{"compound": "α-quartz SiO₂", "space_group": "P3₂21", "system": "pair made of Si-site Al and Si-site Zr, charge 0, spin 1/2, about C1 symmetry, nucleus: Si with 4 O at 1.60 to 1.62 Å, 5.45 Å from the atom with the most spin", "method": "PBEsol on HSE06 geometries", "remark": "HSE06, which gave the structure, may spread the hole too far", "spin density integrated over the atom's Voronoi cell [electrons]": 0.000}
{"compound": "zircon-type HfSiO₄", "system": "pair made of Si-site Al and Hf-site Ti, charge 0, spin 1/2, about Cs symmetry, nucleus: Hf with 8 O at 2.10 to 2.41 Å, 2.41 Å from the atom with the most spin", "method": "r2SCAN on HSE06 geometries", "spin density integrated over the atom's Voronoi cell [electrons]": -0.008}
{"compound": "4H-SiC", "space_group": "P63mc", "system": "F on C's site next to vanadium (V, which isn't a vacancy) on Si's site, 4H polytype, charge +2, spin 1, on the hexagonal site of C and the quasi-cubic site of Si, about C1 symmetry, nucleus: V with 3 C at 1.99 to 2.03 Å and 1 F at 2.06 Å, part of the defect and with the most spin", "method": "r2SCAN on HSE06 geometries", "spin density integrated over the atom's Voronoi cell [electrons]": 1.856}
{"compound": "gallium nitride (GaN)", "system": "pair made of Ga-site Sc and a N monovacancy, charge -1, spin 1, about Cs symmetry, nucleus: Ga with 4 N at 1.94 to 1.95 Å, 5.08 Å from the atom with the most spin", "method": "PBEsol on HSE06 geometries", "remark": "the ground state is unsure", "spin density integrated over the atom's Voronoi cell [electrons]": 0.014}
{"compound": "monoclinic ZrO2", "space_group": "P21/c", "system": "Cl on O's site next to Ta on Zr's site, charge -1, spin 1/2, on the O site with 3 Zr at a mean 2.09 Å, about C1 symmetry, nucleus: Cl with 1 Ta at 2.39 Å, 2 Zr at 2.45 to 2.60 Å and 3 O at 2.62 to 2.73 Å, part of the defect, 2.39 Å from the atom with the most spin", "method": "hybrid DFT (HSE06)", "remark": "this charge is never the stable one", "spin density integrated over the atom's Voronoi cell [electrons]": 0.028, "atomic p spin population ρp (PAW sphere) [electrons]": -0.005, "d-orbital spin population in the atom's PAW sphere [electrons]": 0.011}
{"compound": "hexagonal La₂O₃", "space_group": "P3̄m1", "system": "pair made of La-site Sr and an O monovacancy, charge 0, spin 1/2, on the O site with 6 La at a mean 2.73 Å, about Cs symmetry, nucleus: La with 7 O at 2.35 to 2.73 Å, 5.52 Å from the atom with the most spin", "method": "r2SCAN on HSE06 geometries", "spin density integrated over the atom's Voronoi cell [electrons]": 0.001}
{"compound": "alpha-Al₂O₃", "space_group": "R3̄c", "system": "pair made of Al-site Hf and an Al monovacancy, charge +2, spin 2, about C1 symmetry, nucleus: Hf with 6 O at 1.93 to 2.22 Å, part of the defect, 4.4 Å from the atom with the most spin", "method": "PBEsol on HSE06 geometries", "remark": "the ground state is unsure", "spin density integrated over the atom's Voronoi cell [electrons]": -0.001}
{"compound": "ferroelectric orthorhombic HfO₂", "system": "Hf-site W, charge 0, spin 1, about C1 symmetry, nucleus: Hf with 7 O at 2.04 to 2.24 Å, 3.43 Å from the atom with the most spin", "method": "DD-PBE0 on HSE06 geometries", "remark": "the electron may be partly the host's own", "spin density integrated over the atom's Voronoi cell [electrons]": 0.004}
{"compound": "wurtzite AlN", "space_group": "P63mc", "system": "Y on Al's site next to Zr on Al's site, charge -1, spin 1, about Cs symmetry, nucleus: Al with 4 N at 1.86 to 1.89 Å, 2.91 Å from the atom with the most spin, mean of 2 alike", "method": "DD-PBE0 on HSE06 geometries", "remark": "sensitive to the k-mesh", "spin density integrated over the atom's Voronoi cell [electrons]": 0.062}
{"compound": "zinc-blende GaP", "space_group": "F-43m", "system": "S on P's site next to S on P's site, charge +1, spin 1/2, about C2v symmetry, nucleus: P with 4 Ga at 2.35 to 2.36 Å, 9.75 Å from the atom with the most spin, mean of 2 alike", "method": "r2SCAN on HSE06 geometries", "remark": "this charge is never the stable one", "spin density integrated over the atom's Voronoi cell [electrons]": 0.007}
{"compound": "hafnium zirconium oxide (HfZrO₄)", "space_group": "Pc", "system": "pair made of Hf-site Mg and Hf-site Ta, polar orthorhombic phase, Hf and Zr in alternate (001) planes, charge -2, spin 1/2, about C1 symmetry, nucleus: Ta with 7 O at 2.01 to 2.31 Å, part of the defect and with the most spin", "method": "hybrid DFT (HSE06)", "spin density integrated over the atom's Voronoi cell [electrons]": 0.689, "s-orbital spin population in the atom's PAW sphere [electrons]": 0.085, "atomic p spin population ρp (PAW sphere) [electrons]": 0.001, "d-orbital spin population in the atom's PAW sphere [electrons]": 0.686, "f-electron spin density integrated over the atomic PAW sphere [electrons]": 0.001}
{"compound": "zinc-blende SiGe", "space_group": "F4̄3m", "system": "Si-site Ni, an ordered alloy, charge -2, spin 1, about C3v symmetry, nucleus: Ge with 4 Si at 2.40 to 2.41 Å, 6.05 Å from the atom with the most spin, mean of 6 alike", "method": "DD-PBE0 on HSE06 geometries", "spin density integrated over the atom's Voronoi cell [electrons]": 0.023}
{"compound": "rutile TiO₂", "system": "Ti-site Mo, charge -1, spin 3/2, about D2h symmetry, nucleus: Ti with 6 O at 1.92 to 2.00 Å, 3.56 Å from the atom with the most spin, mean of 4 alike", "method": "hybrid DFT (HSE06)", "spin density integrated over the atom's Voronoi cell [electrons]": 0.038, "s-orbital spin population in the atom's PAW sphere [electrons]": 0.001, "atomic p spin population ρp (PAW sphere) [electrons]": 0.001, "d-orbital spin population in the atom's PAW sphere [electrons]": 0.038}
{"compound": "diamond (C)", "system": "substitutional Li impurity, charge -2, spin 1/2, about C3v symmetry, nucleus: C with 4 C at 1.53 to 1.55 Å, 5.19 Å from the atom with the most spin, mean of 3 alike", "method": "r2SCAN on HSE06 geometries", "spin density integrated over the atom's Voronoi cell [electrons]": 0.008}
{"compound": "gallium arsenide (GaAs)", "system": "pair made of Ga on the As site and Ga on the As site, charge +1, spin 1/2, about Cs symmetry, nucleus: Ga with 3 As at 2.44 to 2.46 Å and 1 Ga at 2.56 Å, 2.56 Å from the atom with the most spin, mean of 2 alike", "method": "DD-PBE0 on HSE06 geometries", "remark": "the ground state is unsure", "spin density integrated over the atom's Voronoi cell [electrons]": 0.123}
{"compound": "Si2N2O", "space_group": "Cmc21", "system": "B on Si's site next to P on Si's site, charge +1, spin 1/2, about C1 symmetry, nucleus: Si with 1 O at 1.60 Å and 3 N at 1.70 to 1.81 Å, 1.81 Å from the atom with the most spin", "method": "r2SCAN on HSE06 geometries", "remark": "not fully relaxed", "spin density integrated over the atom's Voronoi cell [electrons]": -0.006}
{"compound": "indium phosphide (InP)", "system": "pair made of P-site C and P-site C, charge +1, spin 1/2, about Cs symmetry, nucleus: P with 4 In at 2.55 to 2.57 Å, 2.55 Å from the atom with the most spin, mean of 2 alike", "method": "hybrid DFT (HSE06)", "remark": "this charge is never the stable one", "spin density integrated over the atom's Voronoi cell [electrons]": 0.043, "s-orbital spin population in the atom's PAW sphere [electrons]": 0.004, "atomic p spin population ρp (PAW sphere) [electrons]": 0.020, "d-orbital spin population in the atom's PAW sphere [electrons]": 0.001}
{"compound": "ZrSiO₄", "space_group": "I4₁/amd", "system": "pair made of O-site F and O-site F, charge +1, spin 1/2, about C2 symmetry, nucleus: Zr with 6 O at 2.14 to 2.33 Å and 2 F at 2.32 Å, with the most spin", "method": "DD-PBE0 on HSE06 geometries", "remark": "this charge is never the stable one", "spin density integrated over the atom's Voronoi cell [electrons]": 0.741}
{"compound": "diamond cubic Si", "space_group": "Fd-3m", "system": "Au on Si's site next to interstitial Na, charge +1, spin 1/2, about Cs symmetry, nucleus: Si with 4 Si at 2.35 to 2.44 Å and 1 Na at 2.79 Å, 4.55 Å from the atom with the most spin, mean of 2 alike", "method": "PBEsol on HSE06 geometries", "remark": "the ground state is unsure", "spin density integrated over the atom's Voronoi cell [electrons]": 0.018}
{"compound": "Ge", "system": "pair made of a substitutional Al impurity and a substitutional N impurity, at the measured lattice, charge -1, spin 1/2, about Cs symmetry, nucleus: Ge with 4 Ge at 2.44 to 2.45 Å, 2.45 Å from the atom with the most spin, mean of 2 alike", "method": "hybrid DFT (HSE06)", "remark": "this charge is never the stable one", "spin density integrated over the atom's Voronoi cell [electrons]": 0.047, "s-orbital spin population in the atom's PAW sphere [electrons]": 0.002, "atomic p spin population ρp (PAW sphere) [electrons]": 0.014, "d-orbital spin population in the atom's PAW sphere [electrons]": 0.004}
{"compound": "β-Si3N4", "space_group": "P63/m", "system": "Bi on Si's site, charge -2, spin 1/2, about Cs symmetry, nucleus: Bi with 4 N at 2.17 to 2.55 Å, part of the defect and with the most spin", "method": "hybrid DFT (HSE06)", "spin density integrated over the atom's Voronoi cell [electrons]": 0.493, "s-orbital spin population in the atom's PAW sphere [electrons]": -0.001, "atomic p spin population ρp (PAW sphere) [electrons]": 0.322, "d-orbital spin population in the atom's PAW sphere [electrons]": 0.013}